Within GGA-PBE, the (110) surface plane of TiSi [Fm$\bar{3}$m] (film thickness 7.2 Å) is found to have a density of states within about 0.2 eV of the Fermi energy of 0.929 states/eV per atom.
Nb$_2$C [P$\bar{3}$m1] was studied in GGA-PBE, where its density of states within about 0.2 eV of the Fermi energy equals 0.458 states/eV per atom and its mean carrier speed at the Fermi energy equals 3.007 10⁵ m/s.
Within GGA-PBEsol, a (0001)-cut slab of Mg$_3$Au (thickness of about 13 Å, with substitution of the outermost Mg by Ag) is found to have a density of states within about 0.2 eV of the Fermi energy of 0.411 states/eV per atom.
Within PBE+rVV10L, HfTaTe$_4$ [P2/m] is found to have a density of states within about 0.2 eV of the Fermi energy of 0.492 states/eV per atom.